Simulation summary

| crystal | symmetry | method | result |
|---|---|---|---|
| AlB2-type YB2 | - | hybrid DFT (HSE06) | average DOS within approximately ±0.4 eV of the Fermi level 0.241 states/eV per atom |
| tetragonal PtCaGeSi2 | I4mm | PET-OMat-S (machine-learned potential) | shear modulus (VRH average) 28.41 GPa; polycrystalline Young's modulus (Hill) 77.27 GPa; single-crystal elastic constant C11 112.6 GPa; single-crystal elastic constant C12 74.98 GPa; single-crystal elastic constant C13 77.84 GPa; single-crystal elastic constant C33 149.4 GPa |
| cubic WVHf2 | Fm-3m | r²SCAN+D3(BJ) | average DOS within approximately ±0.2 eV of the Fermi level 1.077 states/eV per atom; mean Fermi speed 3.964 10⁵ m/s; degree of spin polarisation around EF 25.51 %; largest single-site spin moment (m_max) 2.417 μ_B |
| monoclinic PtCoCrTa | P2/m | PBEsol+DMFT | largest lasting magnetic moment of any d shell in the paramagnetic regime 1.163 μ_B; largest unscreened (instantaneous) d-shell local moment 2.291 μ_B; quasiparticle mass renormalisation 1.993 |